Calculated properties

Na6Sn2S7 (C2/c) / r²SCAN shifted to the HSE06 gap / long-wavelength limit of the optical refractive index n$_∞$: 2.04 / ε$_{inf}$: 4.15 / real part of the complex refractive index at 589 nm: 2.13 / long-wavelength refractive-index anisotropy: 0.056 / 589 nm birefringence: 0.069 / reciprocal dispersive power: 14